First-principles data

formula & space group & system & method & result \\
\hline
Nb2IrAl5 & C2/m & - & r²SCAN+D3(BJ)-ATM & E_f -0.34 eV/atom \\
CsBrF2 & P63/mmc & - & BLYP & Debye temperature derived from elastic moduli 91.94 K \\
K2CdGe & No. 63 & - & MVS & computed Eg^dir 0.732 eV \\
Ni3Cu3Ga2 & No. 47 & -1.5% biaxial strain in the (010) plane & r2SCAN meta-GGA & density of electronic states g(E) within roughly 0.2 eV on either side of the Fermi level 0.355 states/eV per atom; energy relative to the unstrained structure 4.080 meV per atom; average in-plane stress (tensile positive) -3.952 GPa \\